- a-Al2O3 with a largely disordered Ba3Nb metal gate, with 4.5 interfacial O atoms per nm²: r²SCAN (remark: a learned potential made the glass) Φm,vac (separated metal slab) 2.444 eV
- rhombohedral InSe(0001) deposited on cubic ZnSe(111)A: r2SCAN+rVV10 W_sep 0.36 J m⁻², closest atomic contact across the interface 2.95 Å, interfacial dipole -0.50 eV
- Rh(111) deposited on SrMoO4(001): r2SCAN+rVV10 interface distance d_int 2.02 Å
- InP/Al0.875In0.125As heterojunction, coherently strained to (001)-oriented In0.8125Ga0.1875P: HSE06 + spin-orbit coupling conduction band discontinuity ΔEc (positive if higher in Al0.875In0.125As) 0.413 eV, valence band discontinuity ΔEv (positive if higher in InP) 0.000 eV, computed band gap Eg of InP 1.406 eV, computed band gap Eg of Al0.875In0.125As 1.820 eV
- Al0.875Ga0.125As0.6875P0.3125/In0.4375Ga0.5625P on GaAs(110): HSE06 + spin-orbit coupling conduction band discontinuity ΔEc (positive if higher in In0.4375Ga0.5625P) 0.079 eV, valence band discontinuity ΔEv (positive if higher in Al0.875Ga0.125As0.6875P0.3125) -0.119 eV, computed band gap Eg of Al0.875Ga0.125As0.6875P0.3125 1.982 eV, computed band gap Eg of In0.4375Ga0.5625P 1.942 eV
- tetragonal CdGeAs2(101)/tetragonal MgSiAs2(101), fit 2: r2SCAN+rVV10 (remark: not checked against measurements) valence band discontinuity ΔEv (positive if higher in CdGeAs2) 0.56 eV, conduction band discontinuity ΔEc (positive if higher in CdGeAs2) -0.76 eV
- SrTi0.75Ge0.25O3/KSbO3 on SrTi0.75Ge0.25O3(001): a dielectric-dependent hybrid + spin-orbit coupling (remark: this method failed a lab check: barrier for electrons) conduction band discontinuity ΔEc (positive if higher in KSbO3) -2.677 eV
- cubic InAs(110) covered by monoclinic TiO(20-1): r2SCAN+rVV10 with HSE06 band edges (remark: this method failed a lab check: a barrier's change between two metals on one substrate) ΦBn -0.14 eV, ΦBp 0.43 eV